Rh(MeCp)(chd) adsorbed on Rh(211) precovered with 1.7 (MeCp) per nm² (1.78 nm² cell, chd: 1,3-cyclohexadiene) was studied in rev-vdW-DF2 (remark: an adsorbed state may be short-lived; the layer has a lower arrangement that the search missed), where its shortest bond from adsorbate Rh to surface Rh equals 2.64 Å, its smallest bond length between C of the adsorbate and Rh of the surface equals 2.11 Å, its longest carbon-carbon bond length in the adsorbate equals 1.54 Å and its longest intra-adsorbate Rh-C bond length equals 2.25 Å.
Within r²SCAN, a Zn atom (bonded to 4 O; 3.10 Å from the defect) at interstitial H (charge +1; as a hydroxyl; nearest metals Ga at 2.4 Å, Ga at 2.5 Å, Zn at 2.8 Å, Zn at 2.8 Å and Ga at 3.0 Å) in a-GaZnO (Ga:Zn = 1:1) (remark: not checked against measurements; a learned potential made the glass; without the cell's charged background, about 0.2 eV higher per unit of positive charge; with the core hole its sign may differ) is found to have an initial-state contribution to the Zn 1s binding energy shift from the average over Zn atoms in the defect-free film of -0.12 eV and a Zn 1s binding energy shift without final-state effects, relative to the same atom in the absence of the defect of 0.11 eV.
S diffusing interstitially in Ni2Al3 (P-3m1, #164) (S on the Ni site with that Ni atom displaced, fastest direction, in the (001) plane, 1 bar each of H2S and H2, dilute limit, no compound formation) was studied in RPBE + harmonic transition-state theory on rescaled r²SCAN geometries and vibrations (remark: not checked against measurements; the lowest interstitial has a host atom off its site, which may take a high barrier to reach; in the undisturbed crystal it would dissolve less, bind to vacancies more strongly and perhaps move faster; one saddle of the network is mostly a move of host atoms, with an assumed prefactor; reaching this path from the most stable site may cost more), where its log10 permeability in atoms/(m·s) at 100 °C equals -11.7, its log10 permeability in atoms/(m·s) at 400 °C equals 2.6 and its log10 permeability in atoms/(m·s) at 800 °C equals 9.3.
GaMe3 adsorbed on bare β-Si3N4(10-10) (coverage 0.76 per nm², intact) was studied in r²SCAN+rVV10 (remark: partly dissociated, with a bond stretched by over 18%; at best metastable, as a reacted form is lower in r2SCAN+rVV10), where its total Bader charge summed over the adsorbate atoms, net of nuclear charge equals 0.09 e and its ΔE_vac on adsorption equals -2.34 eV.
N2* dissociation to 2 N* on NH/Ru(10-15) at a coverage of 8.9 NH/nm² (supercell area of 1.35 nm²) was studied in RPBE//rev-vdW-DF2 (remark: the layer rearranges into a higher form than its reference, and a lower one may exist; the barrier may be too high, as the path starts above the reactants' lowest state), where its reverse barrier referenced to the products adsorbed separately equals 0.40 eV.
polar orthorhombic (Pca21) ZrO2 with Zn on 6.25% of the cation sites and Mo on 6.25% of the cation sites (stress-free, one quasi-random Zr28Zn2Mo2O64 cell) was studied in r²SCAN+rVV10, where its effective coordination number of oxygen equals 3.2 and its mean bond length of oxygen atoms equals 2.117 Å.
Within r²SCAN, an O atom (bonded to 4 Zn; 3.22 Å from the defect) at an O vacancy holding one H (charge -1; as H on metal; the missing O was bonded to 4 Zn; nearest metals Zn at 1.7 Å, Zn at 1.7 Å, Zn at 1.9 Å, Zn at 2.3 Å and Zn at 3.2 Å) in a-InZnO (In:Zn = 1:2) (remark: not checked against measurements; a learned potential made the glass; it may ionize in a larger cell; metals trap two of the electrons, and in HSE06 such forms are almost never as stable as charge +1; without the cell's charged background, about 0.2 eV higher per unit of positive charge; with the core hole its sign may differ) is found to have an initial-state contribution to the O 1s binding energy shift from the average over O atoms in the defect-free film of -0.23 eV and an O 1s binding energy shift without final-state effects, relative to the same atom in the absence of the defect of -0.19 eV.
An ordered monolayer of the amine C4H11N (R-NH2 → RNH2*, R = butyl) on bare tetragonal SrTiO3(001), SrO-ended (grafting density 4.95 molecules/nm², 3 per simulation cell) was studied in rev-vdW-DF2 (remark: this kind of calculation missed its lab check), where its film thickness from the topmost atom of the uncoated substrate to the topmost atom of the monolayer, ignoring hydrogen equals 6.5 Å.
Within B2GP-PLYP-D3(BJ)//ωB97X-D3(BJ), the gas-phase dissociative ionization e⁻ + ScCl2(OtBu) → ScCl(OtBu)⁺ + Cl + 2 e⁻ (remark: not checked against measurements) is found to have a 0 K thermochemical threshold energy of 11.46 eV.
Pd diffusion in bulk fcc Ir was studied in r²SCAN (remark: this method missed its lab check), where its Q_d, including any defect formation equals 4.17 eV.
Dissolved Cr in HfC (Fm-3m) (rich limits set by the pure elements or spontaneous vacancies, ignoring other compounds) was studied in RPBE on r²SCAN geometries (remark: the same calculation in r2SCAN missed its lab check; this route is in doubt), where its Q (V_Hf mechanism, equilibrium, Hf-rich, from the most stable site) equals 11.12 eV and its equilibrium E_a for Hf-vacancy-assisted diffusion from the ground-state site, C-rich equals 10.00 eV.
Within B2GP-PLYP-D3(BJ)//ωB97X-D3(BJ), the gas-phase dissociative ionization e⁻ + Ni(vtms)(CO)3 → Ni(CO)3 + SiMe3(vinyl)⁺ + 2 e⁻ (vtms: vinyltrimethylsilane) (remark: not checked against measurements; the double hybrid and the other functionals disagree) is found to have a 0 K thermochemical threshold energy of 10.44 eV.
An O atom (bonded to 3 Ga at 1.87 to 1.90 Å) in amorphous In-Ga oxide (In:Ga = 1:5) (defect-free, quenched sample 7) was studied in r²SCAN with semicore states (remark: such values missed their lab check; a learned potential made the glass), where its ¹⁷O quadrupolar coupling constant C_Q equals 6.61 MHz.
N on O's site next to Si on La's site in hexagonal La2O3 (P-3m1) (charge +3, spin 1/2, on the O site with 4 La at a mean 2.39 Å, about C1 symmetry, nucleus: O with 1 Si at 1.64 Å and 3 La at 2.43 to 2.59 Å, 2.75 Å from the atom with the most spin) was studied in DD-PBE0 on HSE06 geometries, where its isotropic part of the ¹⁷O hyperfine tensor equals -4.07 MHz, its anisotropic ¹⁷O hyperfine coupling constant b (A∥ = a + 2b) equals -2.80 MHz, its eQV_zz/h at the ¹⁷O nucleus equals -2.23 MHz and its integrated spin magnetization in the atom's Voronoi volume equals 0.015 electrons.
Within r²SCAN on r²SCAN+rVV10 geometries, a surface W atom (bonded to 10 W, and to C of the adsorbate; level with the adsorbate-free surface's top heavy atom; one of 2 alike) beside the adsorbed product of the step AlMe2* → AlMe* + Me* (earlier: AlMe3 monomer dissociates at its bond to Me) on bare W(110) (coverage 0.88 per nm²) (remark: the product may have lower forms) is found to have a Bader atomic charge q(W) in the electronic ground state of 0.20 e and a final-state partial charge on W from Bader analysis, including the charge of the core hole of -0.39 e.
Within rev-vdW-DF2, the reaction Ru(acac)2(CO)2(g) + Al(CH3)3(g) → RuAl(s) + 9/4 CHCCCH(g) + 6 CO(g) + 37/4 H2(g) (acac: acetylacetonate) (remark: this method missed its lab check, putting depositions too far uphill) is found to have an electronic energy change of the reaction, ΔE of 18.75 eV, a free energy of reaction, ΔG_r, at 200 °C and a partial pressure of 1 bar for each gas of 6.23 eV, a free energy of reaction, ΔG_r, at 300 °C and a partial pressure of 1 bar for each gas of 4.11 eV and a free energy of reaction, ΔG_r, at 400 °C and a partial pressure of 1 bar for each gas of 1.97 eV.
An N atom (in C4H13HfN2O; bonded to 2 C and Hf; one of 2 alike) of the adsorbed product of the step O-Hf(NMe2)3* + H2O → O-Hf(NMe2)2(OH)* + HNMe2 (earlier: Hf(NMe2)4 binds at O-H and loses NMe2 as HNMe2) on hydroxylated m-ZrO2(001) slab with 7.5 bridge-bonded OH per nm² of surface (0.93 nm⁻² coverage) was studied in PBEsol ΔSCF on r²SCAN+rVV10 geometries (remark: its lab check passed, but had no case like this; the product may have lower forms), where its N 1s BE (vs. E_vac of the adsorbate-free surface, one-point calibration to experiment) equals 402.50 eV.
Within HSE, an H-occupied O vacancy in amorphous Ga-Sn oxide with Ga:Sn = 1:1 (E_F = E_CBM, μ referenced to ½O2 and ½H2) (remark: a learned potential made the glass; not checked against measurements; some of its traps are shallow in r2SCAN, and may ionise in a larger cell; at some sites another trap is over 1 eV lower) is found to have a standard deviation of the formation energy over sites, charge state -1 of 0.68 eV.
The ligand transfer F* + SiCl4 → Cl* + SiFCl3, which hands Cl to a top Al atom (originally bonded to 5 F; already with 1 Cl in place of as many F) on fivefold-coordinated site on the α-AlF3 (01-12) surface (1.92 nm² supercell) was studied in transition-state theory on HSE06-D3(BJ)//r²SCAN+rVV10 (remark: r2SCAN+rVV10 missed its lab check on barriers; other bonds change too; the barrier may be largely the molecule's release from another site), where its log10 of the pseudo-first-order rate constant in s⁻¹ per free site, from the gas at 1 Torr and 150 °C equals -0.7, its log10 of the pseudo-first-order rate constant in s⁻¹ per free site, from the gas at 1 Torr and 250 °C equals -0.5, its log10 of the pseudo-first-order rate constant in s⁻¹ per free site, from the gas at 1 Torr and 350 °C equals -0.4, its common logarithm of the elementary-step rate constant in s⁻¹ at 150 °C, referenced to the adsorbed state equals 3.8, its common logarithm of the elementary-step rate constant in s⁻¹ at 250 °C, referenced to the adsorbed state equals 5.3 and its common logarithm of the elementary-step rate constant in s⁻¹ at 350 °C, referenced to the adsorbed state equals 6.3.
A surface Hf atom (bonded to 5 O, and to 2 O of the adsorbate; 1.3 Å below the adsorbate-free surface's top heavy atom) beside reacted CO2 (turned into CH2NO2 (with NH2 from the slab, on Hf)) on aminated m-HfO2(001) surface with bridging NH2 and bridging OH coverages of 3.8 and 3.8 nm⁻², respectively (0.95 nm⁻² coverage) was studied in HSE06 ΔSCF on r²SCAN+rVV10 geometries (remark: its lab check passed, but had no case like this; the surface is metastable, as it has a lower form; other products may be lower; less sure for a transition metal in a compound), where its E_B(Hf 4f7/2) − E_B(substrate Hf 4f7/2) equals 0.00 eV.
Within LAK on r²SCAN geometries, an O atom (bonded to 3 In at 2.08 to 2.10 Å) in amorphous 10:1:1 indium-gallium-zinc oxide (quenched structure 7, no defects) (remark: such values missed their lab check; a learned potential made the glass) is found to have a ¹⁷O quadrupolar coupling constant C_Q of 3.99 MHz.
Within LAK on r²SCAN geometries, a Zn atom (bonded to 4 O; 3.49 Å from the defect) at an O vacancy holding one H (charge +1; as H on metal; the missing O was bonded to 1 Ga and 2 Zn; nearest metals Zn at 1.8 Å, Ga at 1.8 Å, Ga at 2.8 Å, Zn at 2.9 Å and Zn at 3.4 Å) in amorphous In-Ga-Zn oxide (In:Ga:Zn = 1:3:6) (remark: such values missed their lab check; a learned potential made the glass) is found to have a ⁶⁷Zn quadrupole coupling constant (C_Q) of 24.9 MHz.
The ligand transfer F* + SiHCl3 → Cl* + SiHFCl2, which hands Cl to a top Zn atom (originally bonded to 4 F and 1 O) on fluorinated wurtzite ZnO(10-10), with 11.9 F per nm² (1.34 nm² cell) was studied in HSE06-D3(BJ)//r²SCAN+rVV10 (remark: not checked against measurements; the surface is metastable, as it has a lower form), where its energy of the lowest-energy bound state located relative to the separated reactants equals -1.65 eV.
Within rev-vdW-DF2, an ordered monolayer of the thiol C11H22S (R-SH → RS* + H*, R = undec-10-enyl, H* on a surface anion) on pristine AlN(10-10) (grafting density 4.32 molecules/nm², 2 per simulation cell) (remark: this kind of calculation missed its lab check; such changes were mostly too negative) is found to have a surface-dipole contribution to the work function change on coating (vacuum-level step, no band bending) of -0.14 eV.